First-principles data

compound & system & functional & remark & Hirshfeld charge on Rh in the product [e] \\
\hline
gas-phase OA reaction Rh(hfac)(CO)$_2$ + CH$_3$OH ⟶ RhH(CH$_3$O)(hfac)(CO)$_2$ & hfac: hexafluoroacetylacetonate & ωB97X-D3(BJ) & a species has a lower, rearranged form & 0.46 \\